Simulation summary

Q: What does PBEsol give for SrAu2SnS4 (I222)?
A: The volume is 24.5 Å³ per atom.

Q: What does r²SCAN+rVV10 give for substitutional Co on the Ir site in orthorhombic Sr2CaIr (Pnma) (on 1 of 8 sublattice sites)?
A: The density of states within about 0.4 eV of the Fermi level is 0.587 states/eV per atom.